First-principles data

- the reaction Cu(acac)2* → Cu(CH3C(O)CHC(CH2)O)(acac)* + H* on Al-terminated θ-CuAl2(001) precovered with 21.9 Cu per nm², 1.83 nm² cell, acac: acetylacetonate: harmonic transition-state theory on RPBE//rev-vdW-DF2 (remark: counts from the reactant's rearranged layer; the top may be too high, as its layer is in a higher form than the reactant's; the layer is metastable; may be too fast, as any rise to the separated fragments isn't counted) log10 of the reactive sticking coefficient at 300 °C -11.5
- CH₃OH* dissociation to CH₂OH* and H* on the Mo(110) surface at a Cp precoverage of 2.3 nm⁻², in-plane cell area 1.75 nm²: harmonic transition-state theory on optB88-vdW//rev-vdW-DF2 (remark: the same calculation in rev-vdW-DF2 missed its lab check on clean surfaces' barriers; any barrier to entering the layer is left out) common logarithm of the reaction probability per surface collision from the gas phase at 300 °C, layer blocking not included -3.5
- the reaction Ir(MeCp)(chd)* → Ir(cyclo[CH2CHCHCHCHCH])(MeCp)* + H* on Ir(111) precovered with 7.4 O per nm², 1.61 nm² cell, chd: 1,3-cyclohexadiene: harmonic transition-state theory on RPBE//rev-vdW-DF2 (remark: any barrier to entering the layer is left out; may be too fast, as any rise to the separated fragments isn't counted) common logarithm of the reaction probability per surface collision from the gas phase at 300 °C, layer blocking not included -10.5
- reaction Ru(dmbd)(CO)3* → Ru(CO)3* + dmbd* on Ru(0001) precovered with 1.3 dmbd per nm², 1.59 nm² cell, dmbd: 2,3-dimethylbutadiene: harmonic transition-state theory on rev-vdW-DF2 (remark: this method missed its lab check on clean surfaces' barriers; a lower path may have been missed; only an estimate, as no saddle converged; may be too fast, as any rise to the separated fragments isn't counted) common logarithm of the reaction probability per surface collision from the gas phase at 300 °C, layer blocking not included 0.0
- dissociation step *RhCl(PF₃)₂ → *RhCl(PF₃) + *PF₃ on Si/Rh(111) with 10.2 Si atoms per nm² already on the surface, in-plane cell area 1.57 nm²: harmonic transition-state theory on r2SCAN+rVV10//rev-vdW-DF2 (remark: the same calculation in rev-vdW-DF2 missed its lab check on clean surfaces' barriers; the surface itself rearranges; only an estimate, as no saddle converged; the slab's lower magnetic state isn't used; may be too fast, as any rise to the separated fragments isn't counted) log10 of the reactive sticking coefficient at 300 °C 0.0
- reaction Si2Cl6* → 2 SiCl3* on Si-terminated NbSi2(10-12) precovered with 3.9 CH3O per nm², in-plane cell area 1.53 nm²: harmonic transition-state theory on optB88-vdW//rev-vdW-DF2 (remark: the same calculation in rev-vdW-DF2 missed its lab check on clean surfaces' barriers; the surface itself rearranges; the layer rearranges into a higher form than its reference, and a lower one may exist; only an estimate, as no saddle converged; may be too fast, as any rise to the separated fragments isn't counted) common logarithm of the reaction probability per surface collision from the gas phase at 300 °C, layer blocking not included -3.3
- O loss from MoOCl₄* to give MoCl₄* and O* on the Si-terminated (112) facet of tetragonal-phase MoSi₂ already carrying 19.4 Mo adatoms per nm², in-plane cell area 1.24 nm²: harmonic transition-state theory on RPBE//rev-vdW-DF2 (remark: the barrier may be far too high, as the path may not begin at the reactant's lowest pose; the surface itself rearranges; the layer rearranges into a lower form than its reference; only an estimate, as no saddle converged; may be too fast, as any rise to the separated fragments isn't counted) log10 of the reactive sticking coefficient at 300 °C 0.0